{"compound": "WS2", "space_group": "P63/mmc", "system": "2H polytype, in shear on (0001) along [2-1-10], other stresses relaxed", "method": "r2SCAN+rVV10", "modulus of rigidity at low strain [GPa]": 16.7}
{"compound": "Si3N4", "space_group": "P31c", "system": "α-Si3N4-type structure, in shear on (0001) along [-12-10], other stresses relaxed", "method": "DFT (r2SCAN)", "remark": "the indices depend on the axes' setting, which may be turned 180° about c from the usual one", "modulus of rigidity at low strain [GPa]": 136}
{"compound": "CoAl", "space_group": "Pm-3m", "system": "in shear on (110) along [001], other stresses relaxed", "method": "DFT (r2SCAN)", "modulus of rigidity at low strain [GPa]": 165}
{"compound": "Mo5Si3", "space_group": "I4/mcm", "system": "W5Si3-type structure, in shear on (110) along [001], other stresses relaxed", "method": "DFT (r2SCAN)", "modulus of rigidity at low strain [GPa]": 115}
{"compound": "gallium(III) phosphide", "space_group": "F4̄3m", "system": "pure shear stress on the (111) plane in the [112̄] direction", "method": "DFT (r2SCAN)", "modulus of rigidity at low strain [GPa]": 48}
{"compound": "boron nitride", "space_group": "P6₃mc", "system": "wurtzite-type, sheared along [21̄1̄0] on (0001) with the remaining stresses relaxed to zero", "method": "DFT (r2SCAN)", "modulus of rigidity at low strain [GPa]": 350}
{"compound": "PdSi", "space_group": "Pnma", "system": "MnP-type structure, axes b < a < c, in shear on (101) along [010], other stresses relaxed", "method": "DFT (r2SCAN)", "modulus of rigidity at low strain [GPa]": 84}
{"compound": "Mo₃Al", "space_group": "Pm3̄n", "system": "Cr₃Si-type phase, under pure shear stress on (011) along [100]", "method": "DFT (r2SCAN)", "modulus of rigidity at low strain [GPa]": 112}
{"compound": "Ni2Si", "space_group": "Pnma", "system": "Co2Si-type structure, axes b < a < c, in shear on (010) along [100], other stresses relaxed", "method": "DFT (r2SCAN)", "modulus of rigidity at low strain [GPa]": 84}
{"compound": "WC", "space_group": "P-6m2", "system": "WC-type structure, in shear on (0001) along [2-1-10], other stresses relaxed", "method": "DFT (r2SCAN)", "modulus of rigidity at low strain [GPa]": 318}
{"compound": "stannic oxide", "space_group": "P4₂/mnm", "system": "rutile-type, (010)[001] shear, all other stress components relaxed", "method": "DFT (r2SCAN)", "modulus of rigidity at low strain [GPa]": 99}